DFT results

Compound, Space group, Method, Formation energy [eV atom⁻¹], experimental value
tin monoselenide, Cmc2_1, hybrid DFT (HSE06), -0.4, SnSe (Pnma): formation enthalpy -91 kJ/mol